Calculated properties

Si(110) covered with hydrogen except at the reacting site, band of the antisymmetric Si-H stretch of SiH2 bonded to Cl and Si (one mode per cell) at the reacting site after the step SiH2Cl2(g) → SiH2Cl* + Cl* (at two bonded surface atoms (bare Si and bare Si)), computational cell 1.3 nm² in area by r²SCAN+rVV10 (remark: the product may have lower forms) -> mean length of the stretching bonds 1.479 Å, Cartesian force constant between the bond's two atoms (along the bond) 17.1 eV/Å²
AlN(10-10) surface with each top-layer Al capped by one NH2 and each top-layer N by one H, band of the antisymmetric C-H stretch of CH3 bonded to N (mixed with the C-H stretch of CH3 bonded to N; the lower in wavenumber of 2 such; 5 modes per cell) at the reacting site after the step N-H* + Hf(NMe2)4 → N-Hf(NMe2)3* + HNMe2, computational cell 0.9 nm² in area by PBEsol (remark: the product may have lower forms) -> mean length of the stretching bonds 1.116 Å
a-SiO2 (4.1 OH/nm²), band of the O-H stretch of weakly hydrogen-bonded OH bonded to Si (one mode per cell) at the reacting site after the step O-H* + Si(nPr)Cl3 → O-Si(nPr)Cl2* + HCl, computational cell 1.5 nm² in area by PBEsol (remark: one small patch, and a learned potential made the glass; the product may have lower forms) -> mean length of the stretching bonds 0.985 Å
β-Si3N4(0001) with 6.0 NH2 and 6.0 NH per nm², band of the Si-H stretch of SiH3 bonded to N (2 modes per cell) at the reacting site after the step N-H* + SiH3(NiPr2) → N-SiH3* + HNiPr2, 1.5 nm² cell by r²SCAN+rVV10 (remark: the product may have lower forms) -> mean length of the stretching bonds 1.488 Å, Cartesian force constant between the bond's two atoms (along the bond) 15.9 eV/Å²
hydroxylated m-HfO2(-111) surface (OH coverage: 2.3 nm⁻² terminal, 2.3 nm⁻² bridging), band of the O-H stretch of weakly hydrogen-bonded OH bonded to Hf (one mode per cell) at the reacting site after the step Mo(CO)6 → Mo(CO)5* + CO, computational cell 1.3 nm² in area by PBEsol (remark: the product may have lower forms) -> mean length of the stretching bonds 0.973 Å
hydroxylated α-Al2O3(0001), with 15.3 bridging OH per nm², band of the O-H stretch of OH bonded to two Al (the higher in wavenumber of 2 such; 3 modes per cell) at the reacting site before the step O-H* + MoF6 → O-MoF5* + HF, 1.4 nm² cell by PBEsol -> mean length of the stretching bonds 0.968 Å
clean Ge(100)-p(2×2) with buckled dimers, band of the Ge-Cl stretch of Cl bonded to Ge (one mode per cell) at the reacting site after the step HfCl4 → HfCl3* + Cl*, computational cell 1.3 nm² in area by rev-vdW-DF2 (remark: the product may have lower forms) -> mean length of the stretching bonds 2.231 Å